- initially bare diamond(100), with symmetric dimers (2×1), after adsorbing 7.9 O per nm², removal of one surface atom as CO2(g), 1.01 nm² cell: HSE06//r2SCAN+rVV10 (remark: not checked against measurements; a rebuilt layer, which a real surface needn't reach; an upper bound; r2SCAN+rVV10's magnetism here may be an artefact) removal energy at the easiest site found, with any ligands taken from the surface 2.96 eV